Calculated properties

Formula	Symmetry	Method	Result	observed
Li2Co2(SO4)3	No. 60	r²SCAN+U	density 3.04 g/cm³; energy above competing phases 19 meV/atom	-
Al2WO5	No. 2	r2SCAN	volume 10.6 Å³ per atom	-
MoF3	No. 221	r²SCAN+U	largest atomic moment 1.74 μB; magnetisation 0.00 T; lead of parallel spins over the best other order -91 meV per magnetic atom	MoF3 (distorted ReO3 type, R-3c): ordered moment = 3 μB (for Mo)
Bi2Sb3P3	No. 123	r²SCAN+rVV10	net magnetic moment 0.00 μB per atom	-